Calculated properties

RuIrP (F-43m) by r²SCAN => width of the hyperbolic energy window 0.00 eV, chroma C* 15, lightness L* 74, a* (CIE 1976 L*a*b*) 15, colour coordinate b* 5, plasma energy (minimum over polarisation directions) 8.24 eV
NaAg6Te4 (I4/mmm) by r²SCAN+rVV10 => width of the hyperbolic energy window 0.00 eV, chroma C* 2, lightness L* 64, a* (CIE 1976 L*a*b*) 0.00, colour coordinate b* -1, plasma energy (minimum over polarisation directions) 2.08 eV
Na2CdBi (Fm-3m) by r²SCAN => width of the hyperbolic energy window 0.00 eV, chroma C* 3, lightness L* 81, a* (CIE 1976 L*a*b*) -3, colour coordinate b* 1, plasma energy (minimum over polarisation directions) 5.01 eV
Sc2HfHg3C2 (P-3m1) by r²SCAN+rVV10 => width of the hyperbolic energy window 0.11 eV, chroma C* 1, lightness L* 79, a* (CIE 1976 L*a*b*) 1, colour coordinate b* 0.00, plasma energy (minimum over polarisation directions) 2.22 eV
Ca2ZnAl3 (R-3m) by r²SCAN => width of the hyperbolic energy window 0.00 eV, chroma C* 6, lightness L* 79, a* (CIE 1976 L*a*b*) 5, colour coordinate b* -3, plasma energy (minimum over polarisation directions) 5.63 eV
Li3Ga (P63/mmc) by r²SCAN => width of the hyperbolic energy window 0.00 eV, chroma C* 1, lightness L* 91, a* (CIE 1976 L*a*b*) -1, colour coordinate b* 1, plasma energy (minimum over polarisation directions) 5.50 eV
Pt4CuAl7 (P-43m) by r²SCAN => width of the hyperbolic energy window 0.00 eV, chroma C* 12, lightness L* 90, a* (CIE 1976 L*a*b*) -2, colour coordinate b* 12, plasma energy (minimum over polarisation directions) 6.13 eV
MgPt4Ga4 (R-3m) by r²SCAN => width of the hyperbolic energy window 0.00 eV, chroma C* 14, lightness L* 80, a* (CIE 1976 L*a*b*) 4, colour coordinate b* 14, plasma energy (minimum over polarisation directions) 4.42 eV
Y2RuIn (P4/mmm) by r²SCAN => width of the hyperbolic energy window 0.00 eV, chroma C* 1, lightness L* 76, a* (CIE 1976 L*a*b*) 0.00, colour coordinate b* 1, plasma energy (minimum over polarisation directions) 3.98 eV
CuMgS4 (P21/c) by r²SCAN => width of the hyperbolic energy window 0.00 eV, chroma C* 15, lightness L* 43, a* (CIE 1976 L*a*b*) -6, colour coordinate b* -14, plasma energy (minimum over polarisation directions) 2.73 eV
CaYAl4 (F-43m) by r²SCAN => width of the hyperbolic energy window 0.00 eV, chroma C* 7, lightness L* 82, a* (CIE 1976 L*a*b*) -7, colour coordinate b* 1, plasma energy (minimum over polarisation directions) 4.38 eV
PdTe3Se2 (P-3m1) by r²SCAN+rVV10 => width of the hyperbolic energy window 0.00 eV, chroma C* 5, lightness L* 90, a* (CIE 1976 L*a*b*) 2, colour coordinate b* 4, plasma energy (minimum over polarisation directions) 4.79 eV
FeN4 (iron tetranitride) (Fd-3m) by r²SCAN => width of the hyperbolic energy window 0.00 eV, chroma C* 43, lightness L* 45, a* (CIE 1976 L*a*b*) 9, colour coordinate b* 42, total solar absorptance of a smooth, flat surface 71 %
CaPt2Ge2 (I4/mmm) by r²SCAN => width of the hyperbolic energy window 0.00 eV, chroma C* 22, lightness L* 75, a* (CIE 1976 L*a*b*) -2, colour coordinate b* 22, plasma energy (minimum over polarisation directions) 5.37 eV
NbTeSe (P3m1) by r²SCAN => width of the hyperbolic energy window 0.05 eV, chroma C* 6, lightness L* 64, a* (CIE 1976 L*a*b*) 6, colour coordinate b* 2, plasma energy (minimum over polarisation directions) 0.68 eV
LiRuO2 (Pnnm) by r²SCAN => width of the hyperbolic energy window 0.81 eV, chroma C* 9, lightness L* 73, a* (CIE 1976 L*a*b*) 4, colour coordinate b* 7, plasma energy (minimum over polarisation directions) 2.22 eV
MgPtSi (Pnma) by r²SCAN+rVV10 => width of the hyperbolic energy window 0.00 eV, chroma C* 17, lightness L* 80, a* (CIE 1976 L*a*b*) 0.00, colour coordinate b* 17, plasma energy (minimum over polarisation directions) 3.13 eV
Pd2BiTe (P-6m2) by r²SCAN+rVV10 => width of the hyperbolic energy window 0.00 eV, chroma C* 5, lightness L* 84, a* (CIE 1976 L*a*b*) 2, colour coordinate b* 5, plasma energy (minimum over polarisation directions) 4.83 eV
MgPd4Ga3 (Im-3m) by r²SCAN => width of the hyperbolic energy window 0.00 eV, chroma C* 14, lightness L* 73, a* (CIE 1976 L*a*b*) 13, colour coordinate b* 5, plasma energy (minimum over polarisation directions) 7.25 eV
CaMg7Pd (P312) by r²SCAN => width of the hyperbolic energy window 0.00 eV, chroma C* 3, lightness L* 91, a* (CIE 1976 L*a*b*) 0.00, colour coordinate b* 3, plasma energy (minimum over polarisation directions) 5.20 eV
CaPdCd2 (Pnma) by r²SCAN => width of the hyperbolic energy window 0.00 eV, chroma C* 13, lightness L* 83, a* (CIE 1976 L*a*b*) 2, colour coordinate b* 13, plasma energy (minimum over polarisation directions) 3.83 eV
PdPtAl2 (Fm-3m) by r²SCAN => width of the hyperbolic energy window 0.00 eV, chroma C* 36, lightness L* 75, a* (CIE 1976 L*a*b*) 28, colour coordinate b* 22, plasma energy (minimum over polarisation directions) 8.08 eV
BaNi2Ge2 (I4/mmm) by r²SCAN => width of the hyperbolic energy window 0.00 eV, chroma C* 11, lightness L* 71, a* (CIE 1976 L*a*b*) 9, colour coordinate b* 6, plasma energy (minimum over polarisation directions) 3.26 eV
KCuZrTe3 (Cmcm) by r²SCAN+rVV10 => width of the hyperbolic energy window 0.00 eV, chroma C* 16, lightness L* 69, a* (CIE 1976 L*a*b*) -3, colour coordinate b* 15, total solar absorptance of a smooth, flat surface 65 %
YNi2Ge2 (I4/mmm) by r²SCAN+rVV10 => width of the hyperbolic energy window 0.00 eV, chroma C* 2, lightness L* 68, a* (CIE 1976 L*a*b*) 0.00, colour coordinate b* -2, plasma energy (minimum over polarisation directions) 4.51 eV
LiMgCdIn (I-4m2) by r²SCAN => width of the hyperbolic energy window 0.00 eV, chroma C* 7, lightness L* 92, a* (CIE 1976 L*a*b*) 0.00, colour coordinate b* 7, plasma energy (minimum over polarisation directions) 6.32 eV
CdI2-type palladium ditelluride by r²SCAN => width of the hyperbolic energy window 0.00 eV, chroma C* 4, lightness L* 90, a* (CIE 1976 L*a*b*) -1, colour coordinate b* 3, plasma energy (minimum over polarisation directions) 5.02 eV
Mg2AuAl3 (P63/mmc) by r²SCAN => width of the hyperbolic energy window 0.00 eV, chroma C* 1, lightness L* 89, a* (CIE 1976 L*a*b*) 0.00, colour coordinate b* 1, plasma energy (minimum over polarisation directions) 3.77 eV
Rh3Te4 (C2/m) by r²SCAN => width of the hyperbolic energy window 0.00 eV, chroma C* 5, lightness L* 76, a* (CIE 1976 L*a*b*) 2, colour coordinate b* 4, plasma energy (minimum over polarisation directions) 3.05 eV
Mg2Cu (Fddd) by r²SCAN+rVV10 => width of the hyperbolic energy window 0.00 eV, chroma C* 3, lightness L* 94, a* (CIE 1976 L*a*b*) -1, colour coordinate b* 3, plasma energy (minimum over polarisation directions) 5.22 eV
ThAsN (P4/nmm) by r²SCAN+rVV10 => width of the hyperbolic energy window 1.99 eV, chroma C* 38, lightness L* 79, a* (CIE 1976 L*a*b*) 0.00, colour coordinate b* 38, plasma energy (minimum over polarisation directions) 1.12 eV
KTiO2 (R-3m) by r²SCAN+rVV10 => width of the hyperbolic energy window 0.45 eV, chroma C* 14, lightness L* 30, a* (CIE 1976 L*a*b*) 4, colour coordinate b* -13, total solar absorptance of a smooth, flat surface 68 %